Simulation summary

compound, case, method, remark, initial-state O 1s core-level shift (CLS) from the mean O binding energy in the defect-free film [eV], defect-induced initial-state shift in the O 1s binding energy of the same atom [eV]
amorphous InGaZnO4, "O atom (bonded to 2 Ga and 1 Zn; 3.94 Å from the defect) at an O vacancy holding one H (charge +1; as H on metal; the missing O was bonded to 2 In and 1 Ga; nearest metals Ga at 1.8 Å, In at 2.2 Å, In at 3.0 Å, Ga at 3.7 Å and Ga at 3.7 Å)", DFT (r2SCAN), "not checked against measurements; a learned potential made the glass; without the cell's charged background, about 0.2 eV higher per unit of positive charge; with the core hole its sign may differ", -0.16, 0.08